Relaxed structures from a DFT study of the reaction TiCpCl3* + H* → TiCl3* + CpH* on Al-terminated Al3Ti(110) precovered with 17.1 H per nm²

They can include metastable forms and reference structures, such as a clean host or a free molecule. Learned potentials proposed many of the starting structures, and made any amorphous part.

A slab (Al66H24Ti18), relaxed in rev-vdW-DF2 with the first 48 atoms held:
108
Lattice="10.842 0 0 -2.7105 12.9145 0 0 0 27.5" pbc="T T F"
Al 1.355 2.152 6
Al 4.066 2.152 6
Al 6.776 2.152 6
Al 9.487 2.152 6
Al -1.355 6.457 6
Al 1.355 6.457 6
Al 4.066 6.457 6
Al 6.776 6.457 6
Al -1.355 10.762 6
Al 1.355 10.762 6
Al 4.066 10.762 6
Al 6.776 10.762 6
Al 0 0 7.355
Ti 2.711 0 7.355
Al 5.421 0 7.355
Ti 8.132 0 7.355
Ti 0 4.305 7.355
Al 2.71 4.305 7.355
Ti 5.421 4.305 7.355
Al 8.132 4.305 7.355
Al 0 8.61 7.355
Ti 2.711 8.61 7.355
Al 5.421 8.61 7.355
Ti 8.131 8.61 7.355
Al 1.355 2.152 8.71
Al 4.066 2.152 8.71
Al 6.776 2.152 8.71
Al 9.487 2.152 8.71
Al -1.355 6.457 8.71
Al 1.355 6.457 8.71
Al 4.066 6.457 8.71
Al 6.776 6.457 8.71
Al -1.355 10.762 8.71
Al 1.355 10.762 8.71
Al 4.066 10.762 8.71
Al 6.776 10.762 8.71
Ti 0 0 10.066
Al 2.711 0 10.066
Ti 5.421 0 10.066
Al 8.132 0 10.066
Al 0 4.305 10.066
Ti 2.71 4.305 10.066
Al 5.421 4.305 10.066
Ti 8.132 4.305 10.066
Ti 0 8.61 10.066
Al 2.711 8.61 10.066
Ti 5.421 8.61 10.066
Al 8.131 8.61 10.066
Al 1.377 2.104 11.379
Al 9.371 2.122 11.391
Al 4.069 2.166 11.427
Al 4.065 6.491 11.433
Al 6.765 6.491 11.409
Al 1.392 10.746 11.378
Al 4.086 10.733 11.433
Al -1.401 10.783 11.356
Al 6.715 2.15 11.511
Al 1.367 6.427 11.456
Al 9.48 6.462 11.51
Al 6.762 10.775 11.457
H -0.099 2.544 12.593
Al 8.06 4.365 12.695
Al 0.025 8.584 12.74
Al 5.43 8.616 12.712
Al 2.668 4.174 12.766
Ti -0.011 4.307 12.821
Ti 5.373 4.301 12.815
Ti 2.692 8.611 12.784
Ti 8.127 8.681 12.808
Ti -0.058 12.888 12.801
Al 2.614 12.893 12.753
Al 8.097 12.902 12.756
Ti 8.094 0 12.887
H -0.142 11.124 12.973
H -1.371 9.555 13.715
H 3.949 12.183 13.848
H 9.36 3.971 13.907
H 3.979 4.931 13.916
Al 6.608 6.422 14.086
Al 4.024 2.017 14.157
Al 1.365 2.17 14.185
Al 1.198 6.493 14.181
Al 3.894 6.742 14.244
Al 6.769 10.613 14.238
Al 1.358 10.701 14.187
Al 9.46 2.067 14.253
Al 6.71 2.395 14.254
Al 9.276 6.787 14.269
Al 3.949 10.369 14.323
H 7.723 0.865 14.414
Al -1.35 11.236 14.441
H 6.137 12.22 14.427
H 0.29 5.018 14.463
H 5.755 3.937 14.562
H 8.192 8.235 14.581
H 3.038 8.557 14.588
H -0.254 12.76 14.614
H 7.994 5.947 15.145
H 5.422 1.634 15.225
H 2.769 2.494 15.324
H 8.155 2.78 15.274
H 2.525 6.121 15.289
H 5.266 6.881 15.317
H -0.222 7.048 15.321
H 0.005 10.435 15.313
H 5.305 10.213 15.378
H 2.657 11.07 15.367
H 8.136 11.186 15.503
